First-principles data

Formula & Case & Theory & Remark & Result \\
\hline
4H-SiC(0001), with one OH on each top Si atom & band of the torsion of OH bonded to Si (mixed with the motion of the slab's own bonds; 2 modes per cell) at the reacting site before the step O-H* + MoO2Cl2 → O-MoO2Cl* + HCl, 1.0 nm² cell & rev-vdW-DF2 & not checked against measurements; an idealized termination; less sure, as it couples to atoms that were held & integrated IR absorption intensity per cell, polarised along the surface normal 0.1 km/mol \\
adsorbate-free Mo(110) & band of the C-H stretch of CH3 bonded to N (the lower in wavenumber of 2 such; 2 modes per cell) at the reacting site before the step NMe2* → MeN=CH2* + H* (earlier: NMe2 is adsorbed alone), in-plane cell area of 1.1 nm² & rev-vdW-DF2 & not checked against measurements & integrated IR absorption intensity per cell, polarised along the surface normal 11 km/mol \\
aminated m-HfO2(001) (bridging NH2: 3.8 nm⁻², bridging OH: 3.8 nm⁻²) & band of the O-H stretch of hydrogen-bonded OH bonded to two Hf (the higher in wavenumber of 2 such; one mode per cell) at the reacting site after the step N-H* + HfCl4 → N-HfCl3* + HCl, in-plane cell area of 1.1 nm² & rev-vdW-DF2 & not checked against measurements; the product may have lower forms & integrated IR absorption intensity per cell, polarised along the surface normal 0.7 km/mol \\
amorphous SiO2 with a surface OH density of 4.1 nm⁻² & band of the bend of OH bonded to Si (one mode per cell) at the reacting site before the step O-H* + (O)2HfCl2* → (O)3HfCl* + HCl (earlier: HfCl4 binds at O-H and loses Cl as HCl, then the grafted group loses Cl as HCl to another O-H), in-plane cell area of 1.5 nm² & PBEsol & not checked against measurements; one small patch, and a learned potential made the glass; rough, from few k-points & integrated IR absorption intensity per cell, summed over both in-plane polarisations 160 km/mol \\